First-principles data

trigonal KNiIO₆ (space group No. 149) / DFT-r2SCAN / density 4.12 g/cm³ / energy above competing phases -8 meV/atom / cohesive energy 3.51 eV/atom
monoclinic BaSi₅PN₉ (space group No. 8) / DFT-r2SCAN / density 3.84 g/cm³ / energy above competing phases 27 meV/atom / cohesive energy 5.73 eV/atom